[DFT (PBEsol)] LaScTe (space group P4/nmm): bulk modulus = 69 GPa
[PET-OMat-S (machine-learned potential)] YMnAl2 intermetallic (space group Cmcm): bulk modulus = 68 GPa
[PET-OMAD-S (machine-learned potential)] Al2GaN2As (space group P21): bulk modulus = 136 GPa
[r2SCAN meta-GGA] ordered CdS0.25Se0.5Te0.25 (space group P4mm): bulk modulus = 54 GPa
[PET-OMAD-S (machine-learned potential)] Ru4AlGe3 (ruthenium aluminum germanide) (space group Im-3m): bulk modulus = 215 GPa
[SOGGA11] ordered HgTe0.75S0.25 (space group P-43m): bulk modulus = 29 GPa
[DFT (PBEsol)] ordered Rb1.25K0.75S (space group Pm): bulk modulus = 17 GPa
[DFT (PBEsol)] TiAg2 intermetallic (space group Cmmm): bulk modulus = 116 GPa